Calculated properties

C on the O site near the a-SiO₂/a-InGaZnO₄ heterointerface (interface model 2), z = 1.7 Å into amorphous SiO₂, with z = 0 at interface 1
functional: TASK
remark: one site in one model; shallow levels aren't counted; includes a wider rearrangement of the stack; a more oxidized form may be more stable
stable charge with the Fermi level at the VBM of amorphous InGaZnO4: 4 e